| crystal | symmetry | functional | average volume per atom [Å3/atom] |
|---|---|---|---|
| SrGd2NiO5 | No. 71 | rigid-ion Morse (force field) | 14 |